Simulation summary

When GaB$_2$As$_3$ (P3m1) is calculated with DFT-HSE06, the computed direct gap E$_g$,dir is 1.282 eV.